- Ge2C3 in R3m, sheet, 1 layer: LDA N(E) within ~0.2 eV of EF 0.127 states/eV per atom
- orthorhombic Ge₂O₈SiSn in Pmmm: HSE06@PBE calculated largest energy gap near the Fermi level 2.968 eV, calculated highest occupied to lowest unoccupied eigenvalue gap 2.968 eV
- cubic BaGaLi₃Te₄ in P4̄3m, neutral tellurium vacancy defect, 36-atom supercell: HSE03 calculated largest energy gap near the Fermi level 1.333 eV, calculated highest occupied to lowest unoccupied eigenvalue gap 1.333 eV
- rhombohedral LiO₃Sb in R3̄, (112̄0) slab, 10.4-Å-thick slab: r²SCAN+D3(BJ) surface energy γ 1.68 J/m²
- rock salt SeSn, (110) slab, 18.9-Å-thick slab: PBEsol surface energy γ 0.43 J/m²
- MgZn3O4 in P-43m, Cu substituting for Zn, 16.7% Cu: PBE+D3 calculated highest occupied to lowest unoccupied eigenvalue gap 0.694 eV
- Cd12S10TeSe in P1: r2SCAN V/N 26.5 Å3/atom
- cubic AsGa₄Sb₃ in P4̄3m: LDA longitudinal wave velocity of the polycrystalline aggregate 4.305 km s⁻¹, transverse acoustic velocity vT in polycrystalline form 2.466 km s⁻¹, Debye temperature derived from elastic moduli 274.1 K
- monoclinic S₄SeSn₄Te₃ in Cm, neutral tellurium vacancy defect (site 2 of 3), 24-atom cell, chemical potentials of the pure elements: MACE-MPA-0 (machine-learned potential) (remark: doubtful) defect formation energy 0.43 eV
- trigonal Al₃Ga₃N₅P in P3m1, neutral gallium vacancy defect (site 1 of 3), 36-atom cell, chemical potentials of the pure elements: PBEsol defect formation energy 4.08 eV
- orthorhombic Au₂O₄S in Fddd, freestanding sheet, 4-layer-thick film: r²SCAN+D3(BJ) mean nearest-neighbour (NN) spacing 1.651 Å, thickness d from the bottommost to the topmost atom 13.83 Å, mean interlayer distance 4.016 Å
- In2GaP3 in P3m1, (11-20) surface, 8.1 Å film: PBEsol mean nearest-neighbour (NN) spacing 2.427 Å, geometric slab thickness excluding atomic radii 6.790 Å, separation of the closest pair of atoms 2.321 Å
- monoclinic Ga₄Ni₃ in C2/m: r²SCAN+rVV10 heat of formation -0.26 eV per atom
- Ga2ScInO6 in R3, neutral Ga interstitial, 40-atom cell: PBEsol greatest distance moved by any host atom 0.424 Å
- tetragonal Lu₂SSe in P4/mmm: PBE calculated bandgap 0.00 eV
- Nb2GeS in Imm2, (010) surface, 6.9 Å film: PET-OMat-S (machine-learned potential) surface energy γ 1.93 J/m²
- zinc-blende ZnS in F-43m, neutral Zn interstitial, 32-atom cell: vdW-DF-cx calculated largest energy gap near the Fermi level 1.587 eV, calculated highest occupied to lowest unoccupied eigenvalue gap 0.837 eV; vs experiment: undoped ZnS (zincblende, F-43m): band gap = 3.66 eV (300 K)
- antifluorite Li₂Se, (111) slab, 10.3-Å-thick slab: r2SCAN calculated lowest direct bandgap 3.811 eV
- tetragonal CN₄Ta₂V₃ in I4/mmm, (110) slab, 4.2-Å-thick slab: PBEsol N(E) within ~0.2 eV of EF 0.737 states/eV per atom
- trigonal MgSe₂Zn in P3m1, neutral magnesium vacancy defect, 36-atom supercell: PBE (remark: doubtful: the moment doesn't fit the electron count, so bands are partly filled on this k-mesh) calculated largest energy gap near the Fermi level 1.796 eV, calculated highest occupied to lowest unoccupied eigenvalue gap 0.000 eV
- trigonal Cd₆SeTe₅ in P31m: Stillinger-Weber (force field) (remark: without LO-TO splitting) ω_max(Γ) 229 cm-1
- rhombohedral InSe in R3m, freestanding sheet, 2-layer-thick film: r²SCAN+rVV10 ionization potential 5.93 eV
- trigonal BGa₃P₃Sb in P3m1, neutral boron vacancy defect, 32-atom supercell: PBEsol avg. 1NN radial relaxation around the defect (+ outward, − inward) -0.203 Å, greatest distance moved by any host atom 1.629 Å
- Pt2Ni3Cu, (001) film, about 12 Å thick ({101} on the underlying tetragonal axes), with Pd for the outermost Ni: RPBE (remark: doubtful) calculated bandgap 0.00 eV
- rhombohedral Ag₃AuInY in R3m: LDA heat of formation -0.37 eV per atom
- tetragonal GeO₄Si in P4̄2₁m, (100) slab, 6.5-Å-thick slab: LDA surface energy γ 1.49 J/m²
- orthorhombic Ge₂HfSi₂Ti in F222, (110) slab, 8.6-Å-thick slab: PBE WF 3.99 eV
- trigonal CHfN₂Nb₂ in P3̄m1: PBEsol V/N 11.0 Å3/atom
- WNbS2Se2 in P3m1, neutral Li interstitial, 24-atom cell, from the pure elements: PET-OMAD-S (machine-learned potential) (remark: doubtful: it includes the strain energy of another functional's geometry) defect formation energy -1.88 eV
- monoclinic Al₄As₃In₂P₃ in Cm, neutral phosphorus-on-aluminum antisite (site 3 of 4), 36-atom supercell: r2SCAN calculated largest energy gap near the Fermi level 0.724 eV, calculated highest occupied to lowest unoccupied eigenvalue gap 0.448 eV
- CdMgScSr, (110) slab, thickness ≈ 8 Å, La substituted for the outermost Sr: LDA calculated bandgap 0.00 eV
- monoclinic GeN₄SiZn₂ in Pc: PBE a 5.159 Å, b-axis lattice constant 6.403 Å, unit-cell parameter c 5.388 Å, theoretical density 5.364 g/cm³, mean nearest-neighbour (NN) spacing 1.860 Å, angle β between the conventional lattice vectors a and c 90.01 deg